Computed values

When B₅N₆Sb [Cm, no. 8] is calculated with rev-vdW-DF2, the density is 3.166 g/cm³, the mean distance to the nearest neighbour is 1.507 Å, the lattice constant a is 4.475 Å, the lattice constant b is 7.756 Å, the lattice constant c is 8.014 Å and the β of the conventional cell is 101.5 °.

We ran DFT-PBE on AlLuO₃ [C2/m, no. 12] and found that its mean distance from the Lu site to its 6 nearest neighbours is 2.226 Å.

When CoGeSc₃Si₂ [Pnma, no. 62] is calculated with DFT-PBE, the largest spin moment on one atom is 0.000 μB.

When CsCl-type NiZr is calculated with DFT-r2SCAN, the density of states within about 0.2 eV of the Fermi level is 1.040 states/eV per atom and the mean Fermi velocity is 4.587 10⁵ m/s.

We ran MACE-MPA-0 (machine-learned potential) on AgAu₂La₃O₆ [C2/m, no. 12] and found that its formation energy is -2.36 eV per atom.

We ran mBJ on AlAs₄In₄Sb [Cm, no. 8] and found that its calculated smallest direct gap is 0.772 eV.

When SrBeTiPb2 [P4/nmm] (+1.5% biaxial strain in the (001) plane, other dimensions held) is calculated with MS2 (remark: doubtful), the magnetic moment is 0.37 μB per atom.

When hcp Ag is calculated with DFT-PBEsol, the lowest optical phonon at the zone centre (negative if imaginary) is 68.96 cm⁻¹.

When cubic double perovskite GaO₆SbSr₂ (-1% biaxial strain parallel to (110)) is calculated with RPBE, the volume is 13.1 Å³ per atom.

When fluorite-type CoSi₂ [Fm-3m, no. 225] is calculated with DFT-PBEsol (remark: without LO-TO splitting), the highest zone-center phonon is 344 cm⁻¹.

When CuS [P4₂/mmc, no. 131] is calculated with DFT-r2SCAN, the lowest optical phonon at the zone centre (negative if imaginary) is 129.7 cm⁻¹.

We ran DFT-PBE on CNNb₂ [P3m1, no. 156] (-1.5% biaxial strain parallel to (0001)) and found that its density of states within about 0.2 eV of the Fermi level is 0.627 states/eV per atom.

When Br₃Cl₃Cs₂Pb₂ [P-4m2, no. 115] (under 2 GPa) is calculated with DFT-PBEsol, the volume is 35.4 Å³ per atom.

When Ge₂NbSi₂TaTi₂ [Pmm2, no. 25] (+2% biaxial strain parallel to (010)) is calculated with r2SCAN+rVV10 (remark: doubtful: it includes the strain energy of another functional's geometry), the energy relative to the unstrained cell is 20.55 meV/atom.

We ran DFT-PBE on Ge5SiN8 [R-3m] (+3% biaxial strain in the (0001) plane) and found that its strain normal to the (0001) plane is -0.724 %.

When Cr₃N₄Zr [R-3m, no. 166] is calculated with SevenNet-l3i5 (machine-learned potential) (remark: without LO-TO splitting), the highest zone-center phonon is 629 cm⁻¹.